| compound | symmetry | theory | result |
|---|---|---|---|
| NbS4 | C2/m | HSEsol | cell volume per atom 24 Å^3/atom |
| WCu2O6 | P42/mnm | r2SCAN | E_f -1.3 eV per atom |